Crystal & Space group & System & Functional & Result \\
\hline
rhombohedral AlLaO3 & R-3c & N(O)–Sr(La), charge +2, C1 symmetry & RPBE at r2SCAN's lattice & mean separation of the defect's nitrogen atom from 2 neighbouring oxygen atoms 1.499 Å \\
ZrHfO4 & Pc & La(Hf)–N(O), polar orthorhombic phase, Hf and Zr in alternate (001) planes, charge +2, at a 4-fold site of O, C1 symmetry & HSE06 at r2SCAN's lattice & mean separation of the defect's nitrogen atom from 2 neighbouring oxygen atoms 1.420 Å \\
C-type Y2O3 & - & N(O) center, charge +4, C1 symmetry & r2SCAN & mean separation of the defect's nitrogen atom from 2 neighbouring oxygen atoms 1.369 Å; total magnetic moment (spin contribution) 1 μB \\